compound & symmetry & theory & D(EF) [per eV per atom] \\
\hline
Cr2GaNaO4 & P-3m1, trigonal & r2SCAN+U & 0.02 \\